First-principles data

| Formula | Space group | Theory | Hole effective mass (harmonic mean over directions) [mₑ] |
|---|---|---|---|
| Sc3In2N5 | Immm | DFT (PBEsol) | 0.526 |